Y₂Ti₂O₅Se₂ (space group I4/mmm) by r2SCAN -> crystallographic density Dx 4.89 g cm⁻³, formation energy ΔEcp relative to the most competing phases -7 meV atom⁻¹, cohesive energy 6.45 eV/atom
LiFe₄Se₄ (space group Cmm2) by r2SCAN -> crystallographic density Dx 4.91 g cm⁻³, cohesive energy 3.83 eV/atom